First-principles data

Formula  System  Functional  Remark  Result
the reaction Ir(CH2CHCHCH2)(Cp)* → Ir(CH2CHCCH2)(Cp)* + H* on Ir(111) precovered with 5.6 NH per nm²  1.61 nm² cell  rev-vdW-DF2  this method missed its lab check on clean surfaces' barriers; the layer rearranges into a lower form than its reference; the layer has a lower arrangement that the search missed; counts from the reactant's rearranged layer; the top may be too high, as its layer is in a higher form than the reactant's; the search may have missed a lower arrangement of the layer  activation barrier from the adsorbed reactant 1.09 eV
reaction HCOOH* → HCO* + OH* on Ru(0001) precovered with 1.3 dmbd per nm²  1.59 nm² cell, dmbd: 2,3-dimethylbutadiene  RPBE//rev-vdW-DF2  -  activation barrier from the adsorbed reactant 0.57 eV
reaction Si₃H₈* → SiH₃SiH₂SiH₂* + H* on Si-terminated CoSi₂(111) precovered with 1.3 iPr-amd per nm²  1.49 nm² cell, iPr-amd: N,N'-diisopropylacetamidinate  RPBE//rev-vdW-DF2  the reactant is unbound in this method, so this means little  activation barrier from the adsorbed reactant 1.62 eV
reaction Al(CH3CH(CH2)CH3)(dmap)* → Al(CH3CH(CH2)CH3)* + dmap* on Al-terminated Ni2Al3(10-11)  dmap: 1-dimethylamino-2-propoxide  r2SCAN+rVV10//rev-vdW-DF2  the same calculation in rev-vdW-DF2 missed its lab check; DFT didn't follow the whole path  activation barrier from the adsorbed reactant 0.88 eV
the reaction TaCp(CO)4* → Ta(cyclo[CCHCHCHCH])(CO)4* + H* on N-terminated ε-TaN(10-11)  -  rev-vdW-DF2  this method missed its lab check; a lower path, on which other bonds change too, may exist  activation barrier from the adsorbed reactant 0.65 eV; energy of the transition state relative to the gas-phase reactant -3.12 eV
dissociation of adsorbed MoO₂Br₂ into adsorbed MoOBr₂ and O on Al-precovered Mo(321) (5.4 Al atoms per nm²)  simulation cell of 1.11 nm² in the surface plane  rev-vdW-DF2  this method missed its lab check on clean surfaces' barriers; it may split as it lands  activation barrier from the adsorbed reactant 0.38 eV
SiBr₂N(CH₃)₂(ads) → N(CH₃)₂(ads) + SiBr₂(ads) on HfSi(210) (Si termination, cell axes b < c < a)  -  RPBE//rev-vdW-DF2  a bond is so stretched that an adsorbate may be little more than its pieces; the barrier may be far too high, as the path may not begin at the reactant's lowest pose  activation barrier from the adsorbed reactant 0.95 eV
I loss from TiI₄* to give TiI₃* and I* on the Al-terminated (110) facet of Al₃Ti already carrying 17.1 H adatoms per nm²  simulation cell of 1.4 nm² in the surface plane  rev-vdW-DF2  this method missed its lab check on clean surfaces' barriers; the surface itself rearranges; the layer rearranges into a higher form than its reference, and a lower one may exist; an adsorbed state may be short-lived; it may split as it lands; the search may have missed a lower arrangement of the layer  activation barrier from the adsorbed reactant 0.16 eV
the reaction Hf(NH3)Cp2Cl* → Hf(NH3)Cp2* + Cl* on Hf/N-terminated HfN(100)  -  r2SCAN+rVV10//rev-vdW-DF2  the same calculation in rev-vdW-DF2 missed its lab check  activation barrier from the adsorbed reactant 0.41 eV
decomposition of Mo(PF₃)₆* to Mo(PF₃)₅* + PF₃* on t-MoSi₂(112) with Si termination and a precoverage of 3.6 I/nm²  simulation cell of 1.65 nm² in the surface plane  r2SCAN+rVV10//rev-vdW-DF2  the same calculation in rev-vdW-DF2 missed its lab check on clean surfaces' barriers; the surface itself rearranges; only an estimate, as no saddle converged  activation barrier from the adsorbed reactant 2.94 eV; energy of the transition state relative to the gas-phase reactant 2.20 eV; energy of the transition state less that on the clean surface, both relative to the gas 1.37 eV
elementary step AlH(CH₃)F* → AlH(CH₃)* + F* at the Al/Ru-terminated (110) surface of RuAl  -  rev-vdW-DF2  this method missed its lab check; the top lies below the separated reactants or products  activation barrier from the adsorbed reactant 0.44 eV; energy of the transition state relative to the gas-phase reactant -2.34 eV
transfer of one chlorine atom from SiCl₄* to the surface, leaving SiCl₃*, on Co/Si-terminated CoSi(100) at an initial coverage of 20.5 Co* per nm²  simulation cell of 1.17 nm² in the surface plane  rev-vdW-DF2  this method missed its lab check on clean surfaces' barriers; further bonds break past the saddle  activation barrier from the adsorbed reactant 0.28 eV; energy of the transition state relative to the gas-phase reactant -0.33 eV; energy of the transition state less that on the clean surface, both relative to the gas -0.23 eV
Rh(hfac)(CO)₂* → Rh(hfac)(CO)* + CO* on Rh(111) + 7.6 H/nm²  1.57 nm² cell, hfac: hexafluoroacetylacetonate  rev-vdW-DF2  this method missed its lab check on clean surfaces' barriers; the barrier may be too high, as the path starts above the reactants' lowest state  activation barrier from the adsorbed reactant 0.29 eV; energy of the transition state relative to the gas-phase reactant -2.78 eV; energy of the transition state less that on the clean surface, both relative to the gas 0.20 eV
Al(CH₃)₂Cl* → Al(CH₃)Cl* + CH₃* on Al/Ni-terminated NiAl(110) with 22.4 Ni/nm² preadsorbed  simulation cell of 0.94 nm² in the surface plane  optB88-vdW//rev-vdW-DF2  the same calculation in rev-vdW-DF2 missed its lab check on clean surfaces' barriers; the surface itself rearranges; the program warned about an electronic state; the layer rearranges into a higher form than its reference, and a lower one may exist  activation barrier from the adsorbed reactant 0.25 eV
reaction Al(iPr-amd)(C2H5)2* → Al(C2H5)2* + iPr-amd* on Al/Cu-terminated θ-CuAl2(101)  iPr-amd: N,N'-diisopropylacetamidinate  r2SCAN+rVV10//rev-vdW-DF2  the same calculation in rev-vdW-DF2 missed its lab check  activation barrier from the adsorbed reactant 0.07 eV; energy of the transition state relative to the gas-phase reactant -1.11 eV
the reaction Si2Cl6* → SiCl2SiCl3* + Cl* on Si-terminated PtSi(011) (axes b < a < c) precovered with 3.8 CH3 per nm²  1.58 nm² cell  rev-vdW-DF2  this method missed its lab check on clean surfaces' barriers; DFT didn't follow the whole path  activation barrier from the adsorbed reactant 0.47 eV; energy of the transition state relative to the gas-phase reactant -0.12 eV; energy of the transition state less that on the clean surface, both relative to the gas -0.02 eV
reaction Ni(Me-amd)2* → Ni(Me-amd)* + Me-amd* on Ni/Si-terminated NiSi(111) precovered with 5.2 Cl per nm²  1.54 nm² cell, Me-amd: N,N'-dimethylacetamidinate  optB88-vdW//rev-vdW-DF2  the same calculation in rev-vdW-DF2 missed its lab check on clean surfaces' barriers; the layer rearranges into a higher form than its reference, and a lower one may exist; the saddle has no imaginary mode on a rigid slab; the surface itself rearranges; the search may have missed a lower arrangement of the layer  activation barrier from the adsorbed reactant 0.05 eV
H loss from SiH₃Cl* to give SiH₂Cl* and H* on the Si-terminated (101̄2) facet of TaSi₂ already carrying 6.5 I adatoms per nm²  simulation cell of 1.53 nm² in the surface plane  rev-vdW-DF2  this method missed its lab check on clean surfaces' barriers; the surface itself rearranges; an adsorbed state may be short-lived; the barrier may be far too high, as the path may not begin at the reactant's lowest pose; the layer rearranges into a higher form than its reference, and a lower one may exist; the search may have missed a lower arrangement of the layer; getting through the layer probably has a higher barrier  activation barrier from the adsorbed reactant 0.97 eV; reverse activation barrier from the separately adsorbed products 0.16 eV
SiCl₃I(ads) → SiCl₂I(ads) + Cl(ads) on Si-terminated Mo₅Si₃(110)  -  optB88-vdW//rev-vdW-DF2  the same calculation in rev-vdW-DF2 missed its lab check; DFT didn't follow the whole path  activation barrier from the adsorbed reactant 0.16 eV; energy of the transition state relative to the gas-phase reactant -0.54 eV
Pt(CH₃)(CO)₂* → Pt(CO)₂* + CH₃* on Pt(111)  -  r2SCAN+rVV10//rev-vdW-DF2  the same calculation in rev-vdW-DF2 missed its lab check; a ligand is bound by another atom than usual; the barrier may be too low, as DFT didn't follow the whole path; an earlier saddle may be higher  activation barrier from the adsorbed reactant 0.53 eV
reaction Al(CH3)2Cl* → Al(CH3)2* + Cl* on Al-terminated γ-TiAl(110) precovered with 4.4 N(CH3)2 per nm²  simulation cell of 1.37 nm² in the surface plane  optB88-vdW//rev-vdW-DF2  the same calculation in rev-vdW-DF2 missed its lab check on clean surfaces' barriers; the saddle has no imaginary mode on a rigid slab; the layer rearranges into a higher form than its reference, and a lower one may exist  activation barrier from the adsorbed reactant 0.82 eV; energy of the transition state relative to the gas-phase reactant 0.17 eV
decomposition of surface-bound SiCl₃F to surface-bound SiCl₃ and F on Si-terminated ZrSi₂(021) (c < a < b)  -  rev-vdW-DF2  this method missed its lab check; a lower path, on which other bonds change too, may exist; DFT didn't follow the whole path  activation barrier from the adsorbed reactant 0.65 eV; energy of the transition state relative to the gas-phase reactant 0.30 eV